compound & symmetry & system & theory & remark & result \\
\hline
the reaction SiH(CH3)3* → Si(CH3)3* + H* on Mo(110) precovered with 2.3 (Cp) per nm² & - & 1.75 nm² cell & harmonic transition-state theory on r²SCAN+rVV10//rev-vdW-DF2 & the same calculation in rev-vdW-DF2 missed its lab check on clean surfaces' barriers; any barrier to entering the layer is left out; may be too fast, as any rise to the separated fragments isn't counted & log10(sr) at 300 °C, with sr the reactive sticking coefficient without blocking by the layer 0.0 \\
amorphous InZnO_x (In/Zn = 1/5) & - & Zn atom (bonded to 5 O at 2.04 to 2.35 Å), melt-quench model no. 6, without defects & r²SCAN with semicore states & such values missed their lab check; a learned potential made the glass & zinc-67 quadrupolar coupling C_Q 5.6 MHz \\
amorphous InGaZnO4 (cooled at 270 K/ps) & - & O atom (bonded to 1 In, 1 Ga and 2 Zn; 3.78 Å from the defect) at an O vacancy (charge +2; the missing O was bonded to 1 In and 2 Ga; nearest metals Ga at 2.0 Å, In at 2.1 Å, In at 2.8 Å, Ga at 3.0 Å and Ga at 3.1 Å) & HSE06 on r²SCAN geometries & such values missed their lab check; a learned potential made the glass & C_Q(¹⁷O) -1.12 MHz \\
α-Al2O3 & R-3c & Hf on Al's site next to Zr on Al's site, charge +1, spin 1/2, about C3 symmetry, nucleus: O with 2 Al at 1.86 to 1.87 Å, 1 Hf at 2.13 Å and 1 Zr at 2.18 Å, 2.18 Å from the atom with the most spin, mean of 3 alike & DD-PBE0 on HSE06 geometries & - & Fermi contact hyperfine coupling a_iso of ¹⁷O -8.76 MHz; ¹⁷O anisotropic hfi parameter (A∥ − a)/2 -5.20 MHz; eQV_zz/h at the ¹⁷O nucleus -2.91 MHz; net spin within the atom's Voronoi cell 0.052 electrons \\
4H-silicon carbide & P6_3mc & Ag_Si center, 4H polytype, charge +1, spin 1, on the hexagonal site of Si, about C1 symmetry, nucleus: Si with 4 C at 1.85 to 1.88 Å, 1.85 Å from the atom with the most spin & r²SCAN on HSE06 geometries & the isotropic part lacks core polarization & A_iso(²⁹Si) 9.88 MHz; anisotropic ²⁹Si hyperfine constant b (A∥ = a + 2b) 0.15 MHz \\
m-HfO2(001), bare and reconstructed, then with O replaced by 2 Cl at 2.8 per nm² & - & recoil ejection of HfCl from the surface, outward-normal kick to the whole HfCl group incl. shared ligands, 5 Hf-O, 1 Hf-Cl and 1 Cl-Hf bonds to the surface, Hf 3.62 Å below the highest atom, 1.06 nm² cell, 0 K & RPBE on r²SCAN geometries & not checked against measurements & ΔE for removal of neutral HfCl to infinity (all atoms frozen) 18.45 eV \\
GaSb (F-43m) with a substitutional germanium concentration of 1.1×10²¹ cm⁻³ (6.25% of the gallium sublattice) & - & without spin-orbit coupling, r2SCAN+rVV10 cell size and shape kept as before doping, periodically spaced neutral dopants & HSE06 on r²SCAN geometries & not checked against measurements & number of free electrons per dopant atom 1; calculated undoped host band gap 0.838 eV \\
O vacancy near the interface of orthorhombic Hf0.5Zr0.5O2(100) on amorphous Al2O3 & - & distance to interface 1 = 1.3 Å, in a-Al2O3, Al coordination number 3 & TASK & one site in one model; includes a wider rearrangement of the stack; not converged with the cell's size; a lower structure may be missing; the same calculation in HSE06 missed its lab check & Fermi energy, from the orthorhombic Hf0.5Zr0.5O2 VBM, at which charge states +2 and 0 are equally stable 3.08 eV \\
amorphous Ga2O3 & - & O atom (bonded to 2 Ga; to 3 Ga without the defect; 1.47 Å from the defect) at interstitial H (charge -1; as a hydroxyl; nearest metals Ga at 2.4 Å, Ga at 2.5 Å, Ga at 2.6 Å, Ga at 2.6 Å and Ga at 2.9 Å) & LAK on r²SCAN geometries & such values missed their lab check; a learned potential made the glass; metals trap two of the electrons; includes a lasting rearrangement of the glass & C_Q(¹⁷O) -5.62 MHz \\
yttrium aluminum garnet (YAG) & - & Mg_Y center & DD-RSH-CAM & the carriers may be the host's own; a charge may not be stable; the host's gap may be too wide; this method missed its lab check & charge-state transition level (2+/+) referenced to the VBM 1.34 eV; charge-state transition level (+/0) referenced to the VBM 2.05 eV \\
a (001) superlattice of perovskite BaTiO3 and BaZrO3 & - & 2 and 2 cation planes in turn, stress-free, space group Pnc2, pseudocubic axes a ≤ b & r²SCAN+rVV10 & not checked against measurements; the cell is polar, so this may be a frozen ferroelectric's response & ionic polarization calculated from formal charges 17.8 μC/cm2 \\
antipolar orthorhombic (Pbca) Hf0.75Zr0.25O2 with Mg on 3.12% of the cation sites and compensating vacancies on 1.56% of the O sites & - & stress-free, one quasi-random Hf23Zr8MgO63 cell & r²SCAN+rVV10 & - & effective coordination number around O 3.4; mean O bond length 2.132 Å \\
amorphous In-Ga-Zn-O (In:Ga:Zn = 1:1:2) & - & O atom (bonded to 2 Ga and 1 Zn; 3.14 Å from the defect) at an O vacancy holding one H (charge -1; as H on metal; the missing O was bonded to 2 Ga and 1 Zn; nearest metals Ga at 1.5 Å, Ga at 1.7 Å, Zn at 2.1 Å, Zn at 3.2 Å and Zn at 3.4 Å) & HSE06 on r²SCAN geometries & such values missed their lab check; a learned potential made the glass; metals trap two of the electrons, and in HSE06 such forms are almost never as stable as charge +1 & C_Q(¹⁷O) 5.19 MHz \\
amorphous GaZnO_x (Ga/Zn = 1/2) & - & Zn atom (neighbours O at 1.87, 1.98, 1.99 and 2.22 Å; nearest metal Zn at 2.72 Å; 3.55 Å from the defect) at interstitial H (charge +1; as a hydroxyl; nearest metals Zn at 2.4 Å, Zn at 2.5 Å, Zn at 2.6 Å, Zn at 3.2 Å and Zn at 3.2 Å) & r2SCAN & not checked against measurements; a learned potential made the glass; without the cell's charged background, about 0.2 eV higher per unit of positive charge; with the core hole its sign may differ & Zn 1s BE shift (initial state only) vs. mean Zn BE of the defect-free film 0.60 eV; change in the atom's initial-state Zn 1s binding energy on introducing the defect 0.40 eV \\
monoclinic (P21/c) HfO2 where Sc occupies 6.25% of the cation sites and H occupies 3.12% of the anion sites & - & stress-free, Hf30Sc2O62H2 SQS supercell, one configuration & r²SCAN+rVV10 & - & density 9.770 g/cm³; effective polar phonon wavenumber 358 1/cm \\
atomic I adsorbed on Si-terminated C54-TiSi2(111) precovered with 3.7 N(CH3)2 per nm² & - & surface cell area 1.36 nm² & rev-vdW-DF2 & - & net QTAIM charge on the adsorbate -0.48 e; work function shift upon adsorption 0.32 eV; maximum harmonic vibrational wavenumber of the adsorbate 88 1/cm \\